First-principles data

Crystal, Symmetry, Method, Remark, Result
ordered Sc2TiMg0.5Zn0.5N, I4/mmm, r2SCAN+D3(BJ), -, density of states within about 0.4 eV of the Fermi level 0.566 states/eV per atom
CoRh3Se8, R-3m, DFT-HSE06, -, density of states within about 0.4 eV of the Fermi level 0.441 states/eV per atom
Mn2AgAl3, P4/mmm, DFT-PBEsol, -, density of states within about 0.4 eV of the Fermi level 0.498 states/eV per atom; spin polarisation near the Fermi level -31.67 %; highest zone-centre vibration of the computed cell 366.9 cm⁻¹; largest spin moment on one atom 2.123 μB
Fe3Ge, Pm-3n, DFT-r2SCAN, doubtful: two programs disagree under PBEsol, density of states within about 0.4 eV of the Fermi level 0.427 states/eV per atom
Y6PdPtAg4, I4/mmm, DFT (LDA), -, density of states within about 0.4 eV of the Fermi level 0.762 states/eV per atom
SrRh2As2, P3221, DFT-r2SCAN, -, density of states within about 0.4 eV of the Fermi level 0.280 states/eV per atom
Pt9Al2Ga, P-3m1, HSE12s, -, density of states within about 0.4 eV of the Fermi level 0.486 states/eV per atom; highest zone-centre vibration of the computed cell 233.3 cm⁻¹
Mo4Ir3Rh, I4/mmm, DFT-r2SCAN, -, density of states within about 0.4 eV of the Fermi level 0.564 states/eV per atom; highest zone-centre vibration of the computed cell 212.5 cm⁻¹; energy of mixing from MoIr and MoRh in the P4/mmm structure -4.059 meV/atom
ScCoC2, Amm2, DFT (LDA), -, density of states within about 0.4 eV of the Fermi level 0.438 states/eV per atom
Zr2Zn, C2/m, DFT-PBEsol, -, density of states within about 0.4 eV of the Fermi level 0.926 states/eV per atom; highest zone-centre vibration of the computed cell 206.4 cm⁻¹
YMnNiGe2, F222, BEEF-vdW, -, density of states within about 0.4 eV of the Fermi level 0.656 states/eV per atom; spin polarisation near the Fermi level -7.96 %; largest spin moment on one atom 3.162 μB
SrMgAuGe2, I-4m2, AM05, -, density of states within about 0.4 eV of the Fermi level 0.233 states/eV per atom
VPd2Ag, Fmmm, DFT-PBEsol, -, density of states within about 0.4 eV of the Fermi level 0.793 states/eV per atom; shear modulus (Hill average) 74.98 GPa; Young's modulus (Hill average) 197.3 GPa; highest zone-centre vibration of the computed cell 236.2 cm⁻¹; largest spin moment on one atom 1.553 μB; Poisson's ratio (Hill average) 0.316
TiNbSe, P4/nmm, DFT (LDA), -, density of states within about 0.4 eV of the Fermi level 0.680 states/eV per atom
VCu4, C2/m, DFT (LDA), not the ground state, density of states within about 0.4 eV of the Fermi level 0.843 states/eV per atom; largest spin moment on one atom 1.003 μB
Ta2Ni4AlGe5, I4/mmm, DFT-PBEsol, -, density of states within about 0.4 eV of the Fermi level 0.501 states/eV per atom; highest zone-centre vibration of the computed cell 302.1 cm⁻¹